Calculated properties

originally adsorbate-free Si(111) in the (2×2) adatom/rest-atom reconstruction, with 10.4 F nm⁻² added by adsorption (cell area 1.53 nm²) was studied in HSE06//r²SCAN+rVV10 (remark: a rebuilt layer, which a real surface needn't reach; r2SCAN+rVV10 missed its lab check on level shifts), where its HOMO level of the slab's upper half relative to vacuum equals -6.99 eV and its LUMO energy of the top half of the slab with respect to the vacuum level equals -5.38 eV.

α-quartz SiO2(0001) terminated by 9.7 geminal silanols per nm², after OH → Cl exchange of 9.7 per nm² (cell area 1.44 nm²) was studied in HSE06//r²SCAN+rVV10 (remark: a rebuilt layer, which a real surface needn't reach), where its HOMO level of the slab's upper half relative to vacuum equals -9.02 eV and its LUMO energy of the top half of the slab with respect to the vacuum level equals -1.43 eV.

Within HSE06//r²SCAN+rVV10, the (0001) surface of β-Si3N4 bearing 6.0 OH and 6.0 NH per nm², after 2.0 OH per nm² were replaced by Br (cell area 1.50 nm²) (remark: the starting surface has a lower form) is found to have a HOMO level of the slab's upper half relative to vacuum of -7.22 eV and a LUMO energy of the top half of the slab with respect to the vacuum level of -1.23 eV.

Ge(110) with one H on every top Ge atom after H→Br exchange of 0.7 per nm² (cell area 1.36 nm²) was studied in r²SCAN+rVV10 (remark: this method missed its lab check on level shifts), where its HOMO level of the slab's upper half relative to vacuum equals -4.67 eV and its LUMO energy of the top half of the slab with respect to the vacuum level equals -3.65 eV.

Within r²SCAN+rVV10, 1.9 F/nm² adsorbed on the initially bare 4H-SiC (11-20) surface (cell area 1.07 nm²) (remark: this method missed its lab check on level shifts) is found to have a HOMO level of the slab's upper half relative to vacuum of -5.94 eV and a LUMO energy of the top half of the slab with respect to the vacuum level of -5.15 eV.

a rearranged form of hydroxylated tetragonal SrTiO3(001), SrO-ended, with OH that bridge two Sr and lattice OH, after adsorbing 6.6 HF per nm² (1.21 nm² cell) was studied in HSE06//r²SCAN+rVV10 (remark: a rebuilt layer, which a real surface needn't reach), where its HOMO level of the slab's upper half relative to vacuum equals -6.86 eV and its LUMO energy of the top half of the slab with respect to the vacuum level equals -3.05 eV.

NH2/NH3-terminated GaN(0001) (3:1, one ligand on every top Ga) after NH2-to-Cl exchange at 1.0 sites/nm² (cell area 1.05 nm²) was studied in r²SCAN+rVV10 (remark: the polar slab has an unscreened field), where its HOMO level of the slab's upper half relative to vacuum equals -5.59 eV and its LUMO energy of the top half of the slab with respect to the vacuum level equals -2.07 eV.

F-terminated rutile GeO2(110) (terminal fluorine 5.6 nm⁻², bridging fluorine 5.6 nm⁻²) with HF then adsorbed at a coverage of 1.9 nm⁻² (cell area 1.07 nm²) was studied in r²SCAN+rVV10 (remark: sensitive to the slab's thickness), where its HOMO level of the slab's upper half relative to vacuum equals -9.93 eV and its LUMO energy of the top half of the slab with respect to the vacuum level equals -7.21 eV.

Within HSE06//r²SCAN+rVV10, AlN(0001) with a 3:4 F:top-layer Al ratio, after substitution of 3.0 N nm⁻² by 3 F apiece (cell area 1.00 nm²) (remark: a rebuilt layer, which a real surface needn't reach; the polar slab has an unscreened field) is found to have a HOMO level of the slab's upper half relative to vacuum of -9.08 eV and a LUMO energy of the top half of the slab with respect to the vacuum level of -3.54 eV.

Within r²SCAN+rVV10, Cl adsorbed on clean InP(110), coverage 10.9 nm⁻² (cell area 1.47 nm²) (remark: a rebuilt layer, which a real surface needn't reach; this method missed its lab check on level shifts) is found to have a HOMO level of the slab's upper half relative to vacuum of -6.97 eV and a LUMO energy of the top half of the slab with respect to the vacuum level of -5.29 eV.

Within HSE06//r²SCAN+rVV10, initially clean m-WO3(001) with substitutional S_O at an areal density of 5.5 nm⁻² (cell area 1.08 nm²) is found to have a HOMO level of the slab's upper half relative to vacuum of -6.43 eV and a LUMO energy of the top half of the slab with respect to the vacuum level of -5.60 eV.

hydroxylated monoclinic ZrO2(001), with 7.5 bridging OH per nm², after replacing 5.6 OH per nm² by Cl (1.07 nm² cell) was studied in r²SCAN+rVV10, where its HOMO level of the slab's upper half relative to vacuum equals -7.48 eV and its LUMO energy of the top half of the slab with respect to the vacuum level equals -3.77 eV.

Within HSE06//r²SCAN+rVV10, diamond(111), with one H on each top C atom, after replacing 1.1 H per nm² by F (cell area 0.88 nm²) (remark: r2SCAN+rVV10 missed its lab check on level shifts) is found to have a HOMO level of the slab's upper half relative to vacuum of -4.58 eV and a LUMO energy of the top half of the slab with respect to the vacuum level of -0.59 eV.

hexagonal La2O3(0001) with 3.3 HCl nm⁻² adsorbed on the initially clean surface (cell area 1.20 nm²) was studied in r²SCAN+rVV10 (remark: a rebuilt layer, which a real surface needn't reach), where its HOMO level of the slab's upper half relative to vacuum equals -6.33 eV and its LUMO energy of the top half of the slab with respect to the vacuum level equals -2.23 eV.

Within r²SCAN+rVV10, hydroxylated α-Al2O3(1-102), with 4.1 terminal OH and 4.1 bridging OH per nm², after adsorbing 0.8 HF per nm² (1.22 nm² cell) (remark: the starting surface has a lower form) is found to have a HOMO level of the slab's upper half relative to vacuum of -6.55 eV and a LUMO energy of the top half of the slab with respect to the vacuum level of -1.24 eV.

fluorinated anatase TiO2(001) with 4.7 terminal F per nm², after adsorption of 0.8 HF per nm² (cell area 1.28 nm²) was studied in HSE06//r²SCAN+rVV10 (remark: a rebuilt layer, which a real surface needn't reach), where its HOMO level of the slab's upper half relative to vacuum equals -9.48 eV and its LUMO energy of the top half of the slab with respect to the vacuum level equals -5.52 eV.